Calculated properties

hydroxylated w-ZnO(0001) with a bridging OH coverage of 5.6 nm⁻², C atom (in C2H6Al; bonded to 3 H and Al; C-Al 2.02 Å) of reacted AlMe3 (split into C2H6Al (on O) and CH3 (on Zn)), adsorbed at a surface density of 0.92 × 10¹⁴ per cm² | HSE06 ΔSCF on r²SCAN+rVV10 geometries (remark: not checked against measurements; the slab has an unscreened polarization field; other products may be lower) | C 1s XPS chemical shift vs. gas-phase Al(CH3)3 (its C bonded to 3 H and Al): -2.80 eV
HBr-covered Cu2O(111) (2.4 HBr/nm², initially bare), periodic surface cell, 1.24 nm² in area | HSE06//r²SCAN+rVV10 (remark: a rebuilt layer, which a real surface needn't reach) | valence-band maximum (VBM) of the upper half-slab on the absolute vacuum scale: -5.92 eV | E_CBM − E_vac for the slab's top half: -5.45 eV
N dangling-bond site backed by two Si with F added, close to the Si3N4/polar-GaN interfaces, N-face (000-1) GaN/a-Si3N4 interface 2, 1.8 Å into the Si3N4 | HSE06 hybrid DFT (remark: one site in one model; this method missed its lab check) | one third of the trace of the 14N hyperfine tensor A, atom with the most spin, charge state +1: 36.2 MHz
ZrSiO4 in I41/amd, vacancy of O, charge +1, spin 1/2, about Cs symmetry, nucleus: Zr with 7 O at 2.08 to 2.23 Å, 3.13 Å from the atom with the most spin | DD-PBE0 on HSE06 geometries (remark: this charge is never the stable one; the isotropic part is numerically unsure by about 3 MHz; the isotropic part lacks core polarization) | a_iso(⁹¹Zr): 6.54 MHz
amorphous multicomponent oxide with In, Ga and Zn cations in a mole ratio of 1:3:6, O atom (bonded to 1 Ga and 3 Zn; 3.45 Å from the defect) at an O vacancy (charge 0; the missing O was bonded to 4 Zn; nearest metals Zn at 1.6 Å, Zn at 1.8 Å, Zn at 1.8 Å, Zn at 2.9 Å and Zn at 3.1 Å) | r2SCAN meta-GGA (remark: such values missed their lab check; a learned potential made the glass) | ¹⁷O QCC (C_Q): 3.15 MHz | asymmetry parameter of the nuclear quadrupole interaction: 0.49
c-In2O3, point defect N_i, net magnetization 2 μB (q = +1), 1 μB (q = 0) | DD-r²SCAN (remark: such values missed their lab check) | vertical photoionization energy for electron emission from charge state 0: 1.99 eV
silicon nitride Si-N scission by HF2⁻ with NH4⁺ (aqueous, cluster model Si(NHSiH3)(NH2)2-NHSiH3), explicit solvation by 3 extra waters, 1 molar etchant in preassociated form, associative channel | B3LYP-D4/C-PCM (remark: this method missed its lab check; probably overstates the barrier, as another protonated group would leave first; ωB97M-V's Si-N barriers are far below those from measured etch rates) | Gibbs free energy increase at 25 °C between the two points that define the ωB97M-V barrier: 42.7 kJ mol⁻¹
Al2SbAs in P-4m2, #115, point defect Na_i, ordered phase of the alloy | DD-RSH-CAM | distance between Na and its nearest neighbor Al in the +1 charge state: 2.77 angstrom
β-Si3N4(0001) with 6.0 Si-H and 6.0 NH per nm², etch step (*N)2(*NH)SiH + HF(g) → (*N)(*NH)SiHF + *NH (HF breaking the Si-N back bond (to *N)), 1.50 nm² cell | HSE06-D3(BJ)//r²SCAN+rVV10 with a ωB97M-V cluster correction (remark: r2SCAN+rVV10 missed its lab check on barriers) | activation energy from the adsorbed state: 0.96 eV | relative TS energy (separated reactants = 0): 0.51 eV | back-reaction barrier: 0.51 eV
W_Ga-H complex near the a-HfO2/a-InGaZnO4 interface, d_int = 1.4 Å (in a-InGaZnO4, from interface #1) | HSE06 hybrid DFT (remark: one site in one model; includes a wider rearrangement of the stack; not checked against measurements) | binding energy with respect to atomic H (positive = exothermic binding), q = +3 → +3: 2.03 eV | binding energy with respect to atomic H (positive = exothermic binding), q = +2 → +2: 2.95 eV
amorphous HfO2 with 6.7 F per nm², Br atom (bonded to H, and to Hf of the surface; donating an H bond to F) of intact adsorbed HBr, coverage 0.84 per nm² | r²SCAN+rVV10 (remark: one small patch, and a learned potential made the glass; the surface is metastable, as it has a lower form; at best metastable, as a reacted form is lower; a bond of the surface opens) | interatomic distance between bonded Br and H atoms: 1.57 angstrom | bond length between adsorbate Br and surface Hf: 2.82 angstrom | length of the hydrogen bond donated to fluorine, measured between H and the acceptor: 1.30 angstrom | height z (z = 0 at the top heavy atom of the adsorbate-free surface): 0.0 angstrom
hydroxylated rutile SnO2(110) with 4.7 terminal OH and 4.7 bridging OH per nm², reaction O-H* + ZnMe2 → O-ZnMe* + CH4 (first ligand exchange), slab model with a 1.29 nm² lateral cell | transition-state theory on rev-vdW-DF2//r²SCAN+rVV10 (remark: r2SCAN+rVV10 missed its lab check on barriers; sensitive to the slab's thickness) | log10 of the rate in s⁻¹ per unoccupied site for gas-phase reactant at 1 Torr crossing the barrier at 100 °C: -0.1 | log10 of the rate in s⁻¹ per unoccupied site for gas-phase reactant at 1 Torr crossing the barrier at 200 °C: 0.2 | log10 of the rate in s⁻¹ per unoccupied site for gas-phase reactant at 1 Torr crossing the barrier at 300 °C: 0.4 | log10 of the rate in s⁻¹ per unoccupied site for gas-phase reactant at 1 Torr crossing the barrier at 400 °C: 0.6 | log₁₀ of the first-order rate constant for reaction from the adsorbed state, in s⁻¹, at 100 °C: 7.8 | log₁₀ of the first-order rate constant for reaction from the adsorbed state, in s⁻¹, at 200 °C: 8.7